Calculated properties

When cubic indium(III) nitride (+3% uniaxial strain along [110], other dimensions held) is calculated with GFN1-xTB (tight binding), the strain energy is 5.491 meV/atom and the longitudinal stress in uniaxial tension (+) or compression (−) is 3.454 GPa.
When Nb2AsP (No. 187) is calculated with MACE-MPA-0 (machine-learned potential), the VRH shear modulus G is 111.6 GPa, the VRH Young's modulus is 278.4 GPa, the second-order elastic constant C11 is 269.4 GPa, the second-order elastic constant C12 is 101.5 GPa, the second-order elastic constant C13 is 131.9 GPa and the second-order elastic constant C33 is 442.1 GPa.